Simulation summary

* diamond (carbon), substitutional Be impurity, S = 1/2 center, net charge -1, symmetry ~C3v: PBEsol on HSE06 geometries total beryllium spin population 0.11 electrons, total carbon spin population 0.89 electrons